HISS run on In on Al's site near the interface of Al2O3 on As-terminated In0.5Ga0.5As(001), 0.2 Å into the amorphous Al2O3 from interface 1, the upper As-terminated (001) face of In0.5Ga0.5As against Al2O3, at a site bonded to 1 As + 4 O (remark: one site in one model; the glass itself may hold the carrier; includes a wider rearrangement of the stack; not converged with the cell's size; the same calculation in HSE06 missed its lab check) finished: -1/-2 trap level above the In0.5Ga0.5As valence band edge = 0.75 eV